According to HSE06 hybrid DFT, hafnium titanate (Cmmm) has a calculated band-gap energy of 3.74 eV. In experiments on HfTiO4 (orthorhombic, Pbcn), the optical gap is 3.42 eV (film, as deposited, indirect allowed transition, XPS Hf:Ti 0.48:0.52, optical absorption). According to DFT (PBEsol), In7ZrV8O32 (C2/m) has a formation enthalpy of -2.18 eV/atom. According to r2SCAN+U, PbO (P4/nmm) has a D_calc of 8.74 g/cc. Measurements on it find a density of 9.13 g/cm³ (α). According to r2SCAN with independent particles and HSE06's gap, normal spinel cobalt gallate (gap: HSE06, wavelength: 589, thickness: 500) has an optical absorption coefficient α at 589 nm of 0.00 per μm, a theoretical maximum solar cell efficiency for a film 500 nm thick of 0.0 %, an independent-particle electronic dielectric constant of 3.59 and an Abbe number Vd of 41.0. According to r2SCAN meta-GGA, AlPt8 (I4/mmm) has a volume of 15.0 Å^3/atom. According to HSE06 hybrid DFT, ScSb3Te6 (R-3m) has a calculated lowest direct bandgap of 1.10 eV and a calculated energy gap including spin-orbit interaction of 0.86 eV. According to r2SCAN meta-GGA, EuBN (Cmcm) has a volume of 13.2 Å^3/atom. According to r2SCAN meta-GGA, Lu3Fe7Co2 (R-3m) has a D_calc of 9.62 g/cc, a ΔE vs. competing phases of 44 meV/atom, a cohesion energy of 4.69 eV/atom and a density of states at the Fermi energy of 0.52 per eV per atom. According to r2SCAN+U, Sr7CuW16O48 (P1) has a formation enthalpy of -2.37 eV/atom. According to r2SCAN+U, Cu2CoTeO6 (I212121) has a formation enthalpy of -1.08 eV/atom. At the HISS level, ZnAlBS4 (I-4) shows a calculated Eg (HISS) of 4.52 eV and a calculated difference between the lowest direct and fundamental band gaps (E_dir − Eg) in HISS of 0.00 eV. According to r2SCAN meta-GGA, the La3SiBr3 (110) surface (I4132) has an E_surf of 0.47 J m-2. At the r2SCAN+rVV10 level, the W5Ta6Ti (001) surface (Immm) shows an E_surf of 3.21 J m-2. At the r2SCAN meta-GGA level, the AlPtHf (11-21) surface (P-62m) (remark: on the HfPt side of (11−21), C next to Hf, H to Hf and Pt) shows a kinetic barrier to dissociation of surface-bound CH4 with the r2SCAN meta-GGA of 0.70 eV, a dissociative adsorption barrier of gas-phase CH4 (r2SCAN) of 0.443 eV and a CH4 dissociation TS energy (r2SCAN) of 0.44 eV. According to r2SCAN+rVV10, C6H4SBr2 (P21/c) has a B0 of 11 GPa. At the r2SCAN meta-GGA level, Ni7BeSi16 (Fm-3m) shows a formation enthalpy of -0.26 eV/atom.